Computed values

crystal; symmetry; functional; result
monoclinic MgZn3Se2Te2; Cm, no. 8; DFT (LDA); hole eff. mass (directional harmonic avg.) 0.251 m₀
rhombohedral RbIF6; R-3m, no. 166; optB88-vdW; "hole eff. mass (directional harmonic avg.) 2.728 m₀; c11 57.03 GPa; c12 22.68 GPa; c13 7.40 GPa; c33 43.29 GPa"